Computed values

Within binary-encounter-Bethe (BEB) theory on Hartree-Fock orbitals with an ωB97M-V threshold, gaseous GaMe2(CH2Ph) (name: (benzyl)dimethylgallium) (remark: not checked against measurements) is found to have a total cross section for ionization by electron impact at 70 eV of 24.0 Å², a total cross section for ionization by electron impact at 100 eV of 23.3 Å², a total cross section for ionization by electron impact at 200 eV of 18.6 Å², a total cross section for ionization by electron impact at 500 eV of 11.0 Å² and a total cross section for ionization by electron impact at 1000 eV of 6.77 Å². gaseous SH(NEt2) (name: (diethylamido)hydridosulfur) was studied in binary-encounter-Bethe (BEB) theory on Hartree-Fock orbitals with an ωB97M-V threshold (remark: not checked against measurements), where its total cross section for ionization by electron impact at 70 eV equals 16.6 Å², its total cross section for ionization by electron impact at 100 eV equals 16.1 Å², its total cross section for ionization by electron impact at 200 eV equals 12.7 Å², its total cross section for ionization by electron impact at 500 eV equals 7.39 Å² and its total cross section for ionization by electron impact at 1000 eV equals 4.46 Å². Within binary-encounter-Bethe (BEB) theory on Hartree-Fock orbitals with an ωB97M-V threshold, gaseous ReO(OMe) (name: methoxooxorhenium) (remark: not checked against measurements; Hartree-Fock's electronic state may differ from DFT's) is found to have a total cross section for ionization by electron impact at 70 eV of 10.2 Å², a total cross section for ionization by electron impact at 100 eV of 10.2 Å², a total cross section for ionization by electron impact at 200 eV of 8.50 Å², a total cross section for ionization by electron impact at 500 eV of 5.19 Å² and a total cross section for ionization by electron impact at 1000 eV of 3.20 Å². gaseous GeCl2(NH2) (name: amidodichlorogermanium) was studied in binary-encounter-Bethe (BEB) theory on Hartree-Fock orbitals with an ωB97M-V threshold (remark: not checked against measurements), where its total cross section for ionization by electron impact at 70 eV equals 11.6 Å², its total cross section for ionization by electron impact at 100 eV equals 11.2 Å², its total cross section for ionization by electron impact at 200 eV equals 8.67 Å², its total cross section for ionization by electron impact at 500 eV equals 4.98 Å² and its total cross section for ionization by electron impact at 1000 eV equals 2.99 Å². Within binary-encounter-Bethe (BEB) theory on Hartree-Fock orbitals with an ωB97M-V threshold, gaseous SnCl2I (name: dichloroiodotin) (remark: not checked against measurements) is found to have a total cross section for ionization by electron impact at 70 eV of 14.5 Å², a total cross section for ionization by electron impact at 100 eV of 13.5 Å², a total cross section for ionization by electron impact at 200 eV of 10.1 Å², a total cross section for ionization by electron impact at 500 eV of 5.61 Å² and a total cross section for ionization by electron impact at 1000 eV of 3.32 Å². Within binary-encounter-Bethe (BEB) theory on Hartree-Fock orbitals with an ωB97M-V threshold, gaseous Al(CH2Ph)Cl2 (name: (benzyl)dichloroaluminium) (remark: not checked against measurements) is found to have a total cross section for ionization by electron impact at 70 eV of 23.2 Å², a total cross section for ionization by electron impact at 100 eV of 22.4 Å², a total cross section for ionization by electron impact at 200 eV of 17.5 Å², a total cross section for ionization by electron impact at 500 eV of 10.2 Å² and a total cross section for ionization by electron impact at 1000 eV of 6.13 Å². gaseous Si(SiH3)2 (name: bis(silyl)silicon) was studied in binary-encounter-Bethe (BEB) theory on Hartree-Fock orbitals with an ωB97M-V threshold (remark: not checked against measurements), where its total cross section for ionization by electron impact at 70 eV equals 12.8 Å², its total cross section for ionization by electron impact at 100 eV equals 11.7 Å², its total cross section for ionization by electron impact at 200 eV equals 8.41 Å², its total cross section for ionization by electron impact at 500 eV equals 4.58 Å² and its total cross section for ionization by electron impact at 1000 eV equals 2.69 Å². gaseous ZrFCl2 (name: dichlorofluorozirconium) was studied in binary-encounter-Bethe (BEB) theory on Hartree-Fock orbitals with an ωB97M-V threshold (remark: not checked against measurements; Hartree-Fock's electronic state may differ from DFT's), where its total cross section for ionization by electron impact at 70 eV equals 10.8 Å², its total cross section for ionization by electron impact at 100 eV equals 10.6 Å², its total cross section for ionization by electron impact at 200 eV equals 8.53 Å², its total cross section for ionization by electron impact at 500 eV equals 5.08 Å² and its total cross section for ionization by electron impact at 1000 eV equals 3.10 Å². Within binary-encounter-Bethe (BEB) theory on Hartree-Fock orbitals with an ωB97M-V threshold, gaseous FeBr2(CO)2 (name: dibromodicarbonyliron) (remark: not checked against measurements; Hartree-Fock's electronic state may differ from DFT's) is found to have a total cross section for ionization by electron impact at 70 eV of 15.4 Å², a total cross section for ionization by electron impact at 100 eV of 15.1 Å², a total cross section for ionization by electron impact at 200 eV of 12.3 Å², a total cross section for ionization by electron impact at 500 eV of 7.44 Å² and a total cross section for ionization by electron impact at 1000 eV of 4.59 Å². gaseous BeF (name: beryllium monofluoride) was studied in binary-encounter-Bethe (BEB) theory on Hartree-Fock orbitals with an ωB97M-V threshold (remark: not checked against measurements), where its total cross section for ionization by electron impact at 70 eV equals 2.81 Å², its total cross section for ionization by electron impact at 100 eV equals 2.78 Å², its total cross section for ionization by electron impact at 200 eV equals 2.32 Å², its total cross section for ionization by electron impact at 500 eV equals 1.45 Å² and its total cross section for ionization by electron impact at 1000 eV equals 0.905 Å². Within binary-encounter-Bethe (BEB) theory on Hartree-Fock orbitals with an ωB97M-V threshold, gaseous WF2Cl (name: chlorodifluorotungsten) (remark: not checked against measurements; Hartree-Fock's electronic state may differ from DFT's) is found to have a total cross section for ionization by electron impact at 70 eV of 8.85 Å², a total cross section for ionization by electron impact at 100 eV of 8.97 Å², a total cross section for ionization by electron impact at 200 eV of 7.61 Å², a total cross section for ionization by electron impact at 500 eV of 4.74 Å² and a total cross section for ionization by electron impact at 1000 eV of 2.95 Å². Within binary-encounter-Bethe (BEB) theory on Hartree-Fock orbitals with an ωB97M-V threshold, gaseous RuMeF2 (name: difluoro(methyl)ruthenium) (remark: not checked against measurements; Hartree-Fock's electronic state may differ from DFT's) is found to have a total cross section for ionization by electron impact at 70 eV of 8.60 Å², a total cross section for ionization by electron impact at 100 eV of 8.94 Å², a total cross section for ionization by electron impact at 200 eV of 7.85 Å², a total cross section for ionization by electron impact at 500 eV of 5.02 Å² and a total cross section for ionization by electron impact at 1000 eV of 3.15 Å². Within binary-encounter-Bethe (BEB) theory on Hartree-Fock orbitals with an ωB97M-V threshold, gaseous NbOCl (name: chlorooxoniobium) (remark: not checked against measurements; Hartree-Fock's electronic state may differ from DFT's) is found to have a total cross section for ionization by electron impact at 70 eV of 9.20 Å², a total cross section for ionization by electron impact at 100 eV of 8.99 Å², a total cross section for ionization by electron impact at 200 eV of 7.22 Å², a total cross section for ionization by electron impact at 500 eV of 4.29 Å² and a total cross section for ionization by electron impact at 1000 eV of 2.61 Å². Within binary-encounter-Bethe (BEB) theory on Hartree-Fock orbitals with an ωB97M-V threshold, gaseous ZnEt(SH) (name: ethyl(sulfanyl)zinc) (remark: not checked against measurements) is found to have a total cross section for ionization by electron impact at 70 eV of 12.4 Å², a total cross section for ionization by electron impact at 100 eV of 12.0 Å², a total cross section for ionization by electron impact at 200 eV of 9.55 Å², a total cross section for ionization by electron impact at 500 eV of 5.79 Å² and a total cross section for ionization by electron impact at 1000 eV of 3.60 Å². gaseous ZnMe(dmae) (name: (2-dimethylaminoethoxo)(methyl)zinc) was studied in binary-encounter-Bethe (BEB) theory on Hartree-Fock orbitals with an ωB97M-V threshold (remark: not checked against measurements), where its total cross section for ionization by electron impact at 70 eV equals 19.0 Å², its total cross section for ionization by electron impact at 100 eV equals 19.0 Å², its total cross section for ionization by electron impact at 200 eV equals 15.8 Å², its total cross section for ionization by electron impact at 500 eV equals 9.76 Å² and its total cross section for ionization by electron impact at 1000 eV equals 6.08 Å². gaseous SiH3(NEt2) (name: (diethylamino)silane) was studied in binary-encounter-Bethe (BEB) theory on Hartree-Fock orbitals with an ωB97M-V threshold (remark: not checked against measurements), where its total cross section for ionization by electron impact at 70 eV equals 16.9 Å², its total cross section for ionization by electron impact at 100 eV equals 16.4 Å², its total cross section for ionization by electron impact at 200 eV equals 12.9 Å², its total cross section for ionization by electron impact at 500 eV equals 7.48 Å² and its total cross section for ionization by electron impact at 1000 eV equals 4.51 Å². gaseous Hthd (name: 2,2,6,6-tetramethyl-3,5-heptanedione (enol)) was studied in binary-encounter-Bethe (BEB) theory on Hartree-Fock orbitals with an ωB97M-V threshold (remark: not checked against measurements), where its total cross section for ionization by electron impact at 70 eV equals 28.3 Å², its total cross section for ionization by electron impact at 100 eV equals 28.1 Å², its total cross section for ionization by electron impact at 200 eV equals 22.8 Å², its total cross section for ionization by electron impact at 500 eV equals 13.6 Å² and its total cross section for ionization by electron impact at 1000 eV equals 8.28 Å². gaseous WCl5(C2H4) (name: pentachloro(ethylene)tungsten) was studied in binary-encounter-Bethe (BEB) theory on Hartree-Fock orbitals with an ωB97M-V threshold (remark: not checked against measurements; its ionization threshold is unsure; Hartree-Fock's electronic state may differ from DFT's), where its total cross section for ionization by electron impact at 70 eV equals 23.7 Å², its total cross section for ionization by electron impact at 100 eV equals 23.0 Å², its total cross section for ionization by electron impact at 200 eV equals 18.1 Å², its total cross section for ionization by electron impact at 500 eV equals 10.5 Å² and its total cross section for ionization by electron impact at 1000 eV equals 6.34 Å². Within binary-encounter-Bethe (BEB) theory on Hartree-Fock orbitals with an ωB97M-V threshold, gaseous GaHMe2 (name: hydridodimethylgallium) (remark: not checked against measurements) is found to have a total cross section for ionization by electron impact at 70 eV of 9.50 Å², a total cross section for ionization by electron impact at 100 eV of 9.22 Å², a total cross section for ionization by electron impact at 200 eV of 7.36 Å², a total cross section for ionization by electron impact at 500 eV of 4.46 Å² and a total cross section for ionization by electron impact at 1000 eV of 2.78 Å². gaseous SnMe(CF3) (name: methyl(trifluoromethyl)tin) was studied in binary-encounter-Bethe (BEB) theory on Hartree-Fock orbitals with an ωB97M-V threshold (remark: not checked against measurements), where its total cross section for ionization by electron impact at 70 eV equals 10.6 Å², its total cross section for ionization by electron impact at 100 eV equals 10.6 Å², its total cross section for ionization by electron impact at 200 eV equals 8.92 Å², its total cross section for ionization by electron impact at 500 eV equals 5.52 Å² and its total cross section for ionization by electron impact at 1000 eV equals 3.43 Å². Within binary-encounter-Bethe (BEB) theory on Hartree-Fock orbitals with an ωB97M-V threshold, gaseous SeI (name: selenium monoiodide) (remark: not checked against measurements) is found to have a total cross section for ionization by electron impact at 70 eV of 9.18 Å², a total cross section for ionization by electron impact at 100 eV of 8.37 Å², a total cross section for ionization by electron impact at 200 eV of 6.05 Å², a total cross section for ionization by electron impact at 500 eV of 3.30 Å² and a total cross section for ionization by electron impact at 1000 eV of 1.94 Å². gaseous EtSH (name: ethanethiol) was studied in binary-encounter-Bethe (BEB) theory on Hartree-Fock orbitals with an ωB97M-V threshold (remark: not checked against measurements), where its total cross section for ionization by electron impact at 70 eV equals 9.54 Å², its total cross section for ionization by electron impact at 100 eV equals 9.13 Å², its total cross section for ionization by electron impact at 200 eV equals 7.05 Å², its total cross section for ionization by electron impact at 500 eV equals 4.04 Å² and its total cross section for ionization by electron impact at 1000 eV equals 2.42 Å². Within binary-encounter-Bethe (BEB) theory on Hartree-Fock orbitals with an ωB97M-V threshold, gaseous Se2 (name: diselenium) (remark: not checked against measurements) is found to have a total cross section for ionization by electron impact at 70 eV of 8.45 Å², a total cross section for ionization by electron impact at 100 eV of 7.70 Å², a total cross section for ionization by electron impact at 200 eV of 5.58 Å², a total cross section for ionization by electron impact at 500 eV of 3.05 Å² and a total cross section for ionization by electron impact at 1000 eV of 1.79 Å². Within binary-encounter-Bethe (BEB) theory on Hartree-Fock orbitals with an ωB97M-V threshold, gaseous SbEt3 (name: triethylantimony) (remark: not checked against measurements) is found to have a total cross section for ionization by electron impact at 70 eV of 21.5 Å², a total cross section for ionization by electron impact at 100 eV of 20.5 Å², a total cross section for ionization by electron impact at 200 eV of 15.8 Å², a total cross section for ionization by electron impact at 500 eV of 9.08 Å² and a total cross section for ionization by electron impact at 1000 eV of 5.45 Å².